Calculated properties

At the r2SCAN level, intermetallic ZrRuGa5 (space group P4/mmm) shows a bulk modulus of 120 GPa. At the r2SCAN level, intermetallic LaMg4In15 (space group P4/mmm) shows a bulk modulus of 47 GPa. At the r2SCAN level, TiPd12Au3 (space group P4/mmm) shows a bulk modulus of 179 GPa. According to r2SCAN, K2Ti(BO3)2 (space group R-3m) has a bulk modulus of 90 GPa. According to r2SCAN, intermetallic PtCuZn2 (space group I4/mmm) has a bulk modulus of 164 GPa. According to r2SCAN, CaLa3S4 (space group Cmmm) has a bulk modulus of 78 GPa. According to r2SCAN, intermetallic Mg6InBi (space group P4/mmm) has a bulk modulus of 44 GPa. According to r2SCAN, intermetallic ScZrRh (space group Cmcm) has a bulk modulus of 106 GPa. According to r2SCAN+rVV10, C8H18BBr2NO2 (space group P-1) has a bulk modulus of 10 GPa. At the r2SCAN level, MgPd2Cu (space group I4/mmm) shows a bulk modulus of 136 GPa. According to r2SCAN, intermetallic Zr4InAl (space group C2/m) has a bulk modulus of 101 GPa. At the r2SCAN level, intermetallic BaNi4Sn12 (space group Im-3) shows a bulk modulus of 73 GPa. At the r2SCAN level, Ti3NbB4 (space group Amm2) shows a bulk modulus of 230 GPa. According to r2SCAN, intermetallic BaSr3Au (space group Pm-3m) has a bulk modulus of 19 GPa. At the r2SCAN+U level, Cr3O8 (chromium oxide) (space group Pnnm) shows a bulk modulus of 34 GPa. According to r2SCAN+U, hexagonal CsMnF3 (space group P6_3/mmc) has a bulk modulus of 56 GPa. At the r2SCAN level, HoBi2O4Cl (space group P4/mmm) shows a bulk modulus of 79 GPa. At the r2SCAN level, intermetallic La2Ru2Ga3 (space group P-1) shows a bulk modulus of 97 GPa. According to r2SCAN, intermetallic LiIr3 (space group Imm2) has a bulk modulus of 267 GPa. At the r2SCAN+U level, Ba2LaMoO6 (barium lanthanum molybdenum oxide) (space group P2_1/c) shows a bulk modulus of 128 GPa. At the r2SCAN level, La3SnO6 (lanthanum tin oxide) (space group R-3) shows a bulk modulus of 116 GPa. According to r2SCAN, Sm3Cu3Sb4 (samarium copper antimonide) (space group I-43d) has a bulk modulus of 81 GPa. At the r2SCAN level, Sr6Ir(CN2)2N3 (space group P2_12_12) shows a bulk modulus of 64 GPa. At the r2SCAN level, CuAu-type NiPt shows a bulk modulus of 234 GPa.